DFT results

| Formula | Case | Functional | Remark | Result |
|---|---|---|---|---|
| wz-GaN with a cation-site Sc concentration of 33.3% | 0 GPa, Ga$_{32}$Sc$_{16}$N$_{48}$ quasirandom supercell, single configuration | hybrid DFT (HSE06) | this method missed its lab check | theoretical band gap (counting any defect levels) 3.72 eV |
| wz-AlN:Zn,Zr with 16.7% Zn and 16.7% Zr as percentages of all cation sites | (0001) epitaxial film, +1% biaxial strain, alloy modeled by one Al$_{32}$Zn$_{8}$Zr$_{8}$N$_{48}$ SQS | r2SCAN+rVV10 | the same calculation in HSE06 missed its lab check | theoretical band gap (counting any defect levels) 2.14 eV |
| La/Al co-doped SrTiO$_{3}$ perovskite (1 La replacing Sr and 1 Al replacing Ti per 4 f.u.) | lowest-energy config. found, (001) film, ε$_{biaxial}$ = -1%, SG P2 | r2SCAN+rVV10 | not checked against measurements; for one orientation of the dopants | theoretical band gap 2.39 eV |
| wz-Al$_{0.67}$Sc$_{0.33}$N with a cation-site Y concentration of 16.7% | (0001) epitaxial film, +3% biaxial strain, alloy modeled by one Al$_{24}$Sc$_{16}$Y$_{8}$N$_{48}$ SQS | DFT (r2SCAN) | the same calculation in HSE06 missed its lab check | theoretical band gap (counting any defect levels) 2.43 eV |
| charge-compensated Al/Ga co-doped polar orthorhombic Hf$_{0.5}$Zr$_{0.5}$O$_{2}$ (Pca2_1) with Al on 3.12% and Ga on 3.12% of cation sites and vacancies on 1.56% of O sites | 0 GPa, Hf$_{15}$Zr$_{15}$AlGaO$_{63}$ quasirandom supercell, single configuration | HSE06 on r2SCAN+rVV10 geometries | not checked against measurements | theoretical band gap (counting any defect levels) 5.15 eV |
| polar orthorhombic (Pca21) ZrO$_{2}$ with Al on 6.25% of the cation sites and compensating vacancies on 1.56% of the O sites | (111) thin film, in-plane biaxial strain -1%, one Zr$_{30}$Al$_{2}$O$_{63}$ quasirandom supercell, homogeneous ferroelectric switching along the Pbcm path in which O²⁻ penetrates the cation planes | HSE06 on r2SCAN+rVV10 geometries | the polar phase is strongly distorted | theoretical band gap (at the transition state) 4.89 eV |
| MoS$_{2}$ monolayer on a polar single-layer CuBiP$_{2}$S$_{6}$ substrate | (2×2)/(1×1) supercell, lattice mismatch taken up by the polar layer, its dipole and Cu side facing MoS$_{2}$ | HSE06 on r2SCAN+rVV10 geometries | not checked against measurements | theoretical band gap 2.07 eV |
| Hf$_{0.5}$Zr$_{0.5}$O$_{2}$ in space group Pca2₁ (No. 29) | (111) epitaxial film, -1% biaxial strain, alloy modeled by one Hf$_{16}$Zr$_{16}$O$_{64}$ SQS | HSE06 on r2SCAN+rVV10 geometries | not checked against measurements | theoretical band gap 5.73 eV |